{"formula": "cubic Au1 Co1 Ge1 Mn1", "sg": "F-43m, cubic", "xc": "DFT (r2SCAN)", "remark": "doubtful: the cell is unstable against strain in DFT", "C11 [GPa]": 115.1, "C12 [GPa]": 121.1, "C44 [GPa]": 45.56}
{"formula": "tetragonal Pd5 Se1 Y1", "sg": "P4/mmm, tetragonal", "case": "+3% [001] uniaxial strain", "xc": "DFT-PBEsol", "cell volume per atom [Å³ per atom]": 16.9}
{"formula": "CdSiP2", "sg": "I-42d", "case": "+1.5% biaxial strain in the (001) plane, other dimensions held", "xc": "DFT (LDA)", "harmonic mean of the directional hole effective masses [mₑ]": 0.242, "experiment": "unstrained CdSiP2 (chalcopyrite, I-42d): hole mass 0.7 m_e"}
{"formula": "hexagonal As2 Cu1 La1 Na1 Ni1", "sg": "P-6m2, hexagonal", "case": "biaxial ε_∥ = -0.8%, (0001) plane", "xc": "hybrid DFT (HSE06)", "calculated E_g [eV]": 0.00}
{"formula": "tetragonal Np1 Sn3", "sg": "P4/mmm, tetragonal", "case": "biaxial ε_∥ = +0.5%, (100) plane", "xc": "DFT-PBEsol", "magnetic moment per atom [μ_B/atom]": 0.00}
{"formula": "orthorhombic Co1 Ir1 Ni1 V1", "sg": "Pmmm, orthorhombic", "xc": "DFT (LDA)", "lowest zone-centre optic mode frequency (negative when imaginary) [cm-1]": 151.4}
{"formula": "cubic Cr1 Se4 Zn3", "sg": "P-43m, cubic", "case": "moments aligned ferromagnetically", "xc": "DFT (LDA)", "remark": "doubtful: it includes the strain energy of another functional's geometry", "formation energy per atom [eV per atom]": -0.32}
{"formula": "monoclinic C4H4I2HgN2", "sg": "C2/c, monoclinic", "xc": "rVV10", "formation energy per atom [eV per atom]": -0.10}
{"formula": "rhombohedral Ga2 La1 Ni1 Pt4", "sg": "R-3m, rhombohedral", "xc": "PET-OMat-S (machine-learned potential)", "remark": "without LO-TO splitting", "highest Γ-point phonon frequency [cm-1]": 243}
{"formula": "triclinic C7H5Br2NO2", "sg": "P-1, triclinic", "case": "1 GPa", "xc": "DD-RSH-CAM", "calculated lowest direct band-gap energy E_dir [eV]": 5.105}
{"formula": "AgZnSbO4", "sg": "I-4", "xc": "hybrid DFT (HSE06)", "calculated E_g [eV]": 2.06}
{"formula": "coesite (silica)", "sg": "C2/c, monoclinic", "case": "biaxial ε_∥ = -1.6%, (010) plane", "xc": "DFT (r2SCAN)", "effective mass of electrons [mₑ]": 0.48, "experiment": "SiO2 (amorphous): electron mass 0.5 m_e (film, tunnelling effective mass, thermally grown thin oxide, Fowler-Nordheim tunnelling)"}
{"formula": "orthorhombic Al2 O5 Si1", "sg": "Pnnm, orthorhombic", "case": "+1.8% shear, axes [100] and [001]", "xc": "DFT (r2SCAN)", "remark": "doubtful: the differences between the cells may be largely numerical noise or rounding", "effective mass of electrons [mₑ]": 0.46}
{"formula": "calcium-ferrite-type CaV2O4", "xc": "optB88-vdW", "magnetic moment per atom [μ_B/atom]": 0.57}
{"formula": "rhombohedral Sb3 Te4", "sg": "R-3m, rhombohedral", "case": "1.5 GPa", "xc": "DFT (LDA)", "near-Fermi-level density of states (DOS, window half-width ≈ 0.2 eV) [states/eV per atom]": 0.487}
{"formula": "tetragonal Mn1 Pb4 Se4 Te1", "sg": "I-4, tetragonal", "xc": "PET-OMat-S (machine-learned potential)", "bulk modulus B [GPa]": 32}